Simulation summary

* ZnInGaO4 in R3m, #160, Sr_In defect: r²SCAN with HSE06 band edges (remark: further charges may be stable) number of unpaired electrons in the 0 charge state 1, number of unpaired electrons in the -1 charge state 0.00
* Si2(CN2)N2 in Aea2, #41, Ti_i defect: r²SCAN with HSE06 band edges number of unpaired electrons in the +3 charge state 1, number of unpaired electrons in the +2 charge state 2, number of unpaired electrons in the +1 charge state 1, number of unpaired electrons in the 0 charge state 0.00, number of unpaired electrons in the -1 charge state 1, number of unpaired electrons in the -2 charge state 0.00
* ordered MgSn0.5Si0.5P2 in I-4, #82, Sn_Mg defect, position 2a, x/a = 0, y/b = 0, z/c = 0: r²SCAN with HSE06 band edges number of unpaired electrons in the +2 charge state 0.00, number of unpaired electrons in the +1 charge state 1, number of unpaired electrons in the 0 charge state 0.00
* Ge2SiO6 in C2/c, #15, Al_Si defect: r²SCAN with HSE06 band edges (remark: further charges may be stable) number of unpaired electrons in the 0 charge state 1, number of unpaired electrons in the -1 charge state 0.00
* Zn4B6O13 in I-43m, interstitial B: r²SCAN with HSE06 band edges (remark: further charges may be stable) number of unpaired electrons in the +3 charge state 0.00, number of unpaired electrons in the +2 charge state 1, number of unpaired electrons in the +1 charge state 0.00, number of unpaired electrons in the 0 charge state 1
* ZrSnS3 in Pnma, #62, V_S defect, 4c position, (x, y, z) = (0.27, 0.25, 0.22): r²SCAN+rVV10 with HSE06 band edges (remark: further charges may be stable) number of unpaired electrons in the +2 charge state 0.00, number of unpaired electrons in the +1 charge state 1, number of unpaired electrons in the 0 charge state 0.00
* alpha-Li5AlO4, F_O defect, 8c position, (x, y, z) = (0.23, 0.24, 0.75): r²SCAN with HSE06 band edges number of unpaired electrons in the +1 charge state 0.00, number of unpaired electrons in the 0 charge state 1, number of unpaired electrons in the -1 charge state 0.00
* ordered SiSe0.5S1.5 in Cm, #8, N_S defect, position 2a, x/a = 0.62, y/b = 0, z/c = 0.32: r²SCAN+rVV10 with HSE06 band edges (remark: further charges may be stable) number of unpaired electrons in the 0 charge state 1, number of unpaired electrons in the -1 charge state 0.00
* Lu2Mo3O12 in Pbcn, F on O's site, site 8d at 0.24 0.32 0.48: r²SCAN with HSE06 band edges (remark: further charges may be stable) number of unpaired electrons in the +1 charge state 0.00, number of unpaired electrons in the 0 charge state 1
* DyAl3Cl12 in P3112, #151, Cl_i defect: r²SCAN+rVV10 with HSE06 band edges number of unpaired electrons in the +1 charge state 0.00, number of unpaired electrons in the 0 charge state 1, number of unpaired electrons in the -1 charge state 0.00
* Y3ScO6 in R-3, F on O's site, site 18f at 0.03 0.21 0.4: r²SCAN with HSE06 band edges number of unpaired electrons in the +1 charge state 0.00, number of unpaired electrons in the 0 charge state 1, number of unpaired electrons in the -1 charge state 0.00
* half-Heusler ScNiSb, V_Sc defect: r²SCAN with HSE06 band edges (remark: further charges may be stable) number of unpaired electrons in the -1 charge state 2, number of unpaired electrons in the -2 charge state 1, number of unpaired electrons in the -3 charge state 0.00
* Ag2PO3F in C2/c, Ag vacancy, site 4a at 0 0 0: r²SCAN with HSE06 band edges (remark: further charges may be stable) number of unpaired electrons in the 0 charge state 1, number of unpaired electrons in the -1 charge state 0.00
* ordered Sr0.2Ca0.8O in C2/m, #12, V_O defect, 2c position, (x, y, z) = (0, 0, 0.5): r²SCAN with HSE06 band edges (remark: further charges may be stable) number of unpaired electrons in the +2 charge state 0.00, number of unpaired electrons in the +1 charge state 1, number of unpaired electrons in the 0 charge state 0.00
* AgZnVO4 in I-4, #82, F_O defect: r²SCAN with HSE06 band edges number of unpaired electrons in the +1 charge state 0.00, number of unpaired electrons in the 0 charge state 1, number of unpaired electrons in the -1 charge state 0.00
* ilmenite-type TiSnO3, Nb_Ti defect: r²SCAN+rVV10 with HSE06 band edges number of unpaired electrons in the +1 charge state 0.00, number of unpaired electrons in the 0 charge state 1, number of unpaired electrons in the -1 charge state 0.00